* bare W(110), reaction [C11H26NSi]* + Hf(NMe2)4 → NMe2* + [C11H26NSi]Hf(NMe2)3* (Hf(NMe2)4 = tetrakis(dimethylamido)hafnium) at a full inhibitor layer of (dimethylamino)dimethyl(octyl)silane (bound by SiMe2(nOct)(NMe2) → SiC11H26N* + CH3*; 1.3 per nm²), 1.48 nm² cell: r²SCAN+rVV10 (remark: not checked against measurements; from a constrained structure, not a true saddle) transition-state energy (relative to the separated reactants) 1.91 eV, activation barrier (from the adsorbed state) 2.67 eV